DFT results

6-layer WSe2 film with layer sequence AbA BcB AbA BcB CaC AbA (anion sites in capitals, lettered from the bottom), sites lettered from the bottom, anions in capitals by rev-vdW-DF2 (remark: not checked against measurements; sensitive to the choice of valence shells) → vdW gap d_vdW between layers 1 and 2 from the bottom (atomic plane to atomic plane) 3.181 Å, vdW gap d_vdW between layers 2 and 3 from the bottom (atomic plane to atomic plane) 3.183 Å, vdW gap d_vdW between layers 3 and 4 from the bottom (atomic plane to atomic plane) 3.185 Å, vdW gap d_vdW between layers 4 and 5 from the bottom (atomic plane to atomic plane) 3.183 Å, vdW gap d_vdW between layers 5 and 6 from the bottom (atomic plane to atomic plane) 3.183 Å
6-layer stack of BN in Ab Ca Ab Bc Ca Ab stacking, sites lettered from the bottom, anions in capitals by rev-vdW-DF2 (remark: not checked against measurements) → vdW gap d_vdW between layers 1 and 2 from the bottom (atomic plane to atomic plane) 3.269 Å, vdW gap d_vdW between layers 2 and 3 from the bottom (atomic plane to atomic plane) 3.258 Å, vdW gap d_vdW between layers 3 and 4 from the bottom (atomic plane to atomic plane) 3.260 Å, vdW gap d_vdW between layers 4 and 5 from the bottom (atomic plane to atomic plane) 3.261 Å, vdW gap d_vdW between layers 5 and 6 from the bottom (atomic plane to atomic plane) 3.272 Å
a 4-layer stack of GaSe in AbbA BccB CbbC AccA stacking, sites lettered from the bottom, anions in capitals by r²SCAN+rVV10 → vdW gap d_vdW between layers 1 and 2 from the bottom (atomic plane to atomic plane) 3.307 Å, vdW gap d_vdW between layers 2 and 3 from the bottom (atomic plane to atomic plane) 3.328 Å, vdW gap d_vdW between layers 3 and 4 from the bottom (atomic plane to atomic plane) 3.307 Å
a 4-layer stack of GaS in AbbA CaaC AbbA BccB stacking, sites lettered from the bottom, anions in capitals by r²SCAN+rVV10 → vdW gap d_vdW between layers 1 and 2 from the bottom (atomic plane to atomic plane) 3.183 Å, vdW gap d_vdW between layers 2 and 3 from the bottom (atomic plane to atomic plane) 3.176 Å, vdW gap d_vdW between layers 3 and 4 from the bottom (atomic plane to atomic plane) 3.182 Å